Simulation summary

* Dy2GeCl2 [R-3m]: DEVSIM, from AMSET on HSE06's bands (remark: with a gap too narrow to bar tunnelling) NMOS drive current 552 μA/μm
* Ba2HgS3 [Pnma]: DEVSIM, from AMSET on HSE06's bands NMOS drive current 559 μA/μm
* Ho2GeBr2 [R-3m]: DEVSIM, from AMSET on HSE06's bands (remark: with a gap too narrow to bar tunnelling) NMOS drive current 566 μA/μm